First-principles data

P substituting for O (next to 2 Hf, 1 Mg and 1 Zn) in MgZnHfO4 (space group Imma) (1 in 16) was studied in DD-RSH-CAM (remark: doubtful), where its calculated widest gap near the Fermi level equals 2.552 eV.
Gallium on the tin site in CaPb2SnTe4 (space group P2/m, monoclinic) (substitution level 1/4) was studied in DFT-HSE06, where its calculated widest gap near the Fermi level equals 0.677 eV and its calculated gap between filled and empty levels equals 0.000 eV.
Within DFT (LDA), Mg2Zn4S5N (space group Pc, monoclinic) (distant pair) is found to have a calculated widest gap near the Fermi level of 2.041 eV and a calculated gap between filled and empty levels of 0.000 eV.
Within DFT-HSE06, iron on the zinc site (site 5 of 5) in CdZn5S2Se4 (space group P1, triclinic) (substitution level 1/10) is found to have a calculated widest gap near the Fermi level of 2.433 eV, a calculated gap between filled and empty levels of 2.433 eV, a net spin moment of the cell of 4 μB and a largest spin moment on one atom of 3.565 μB.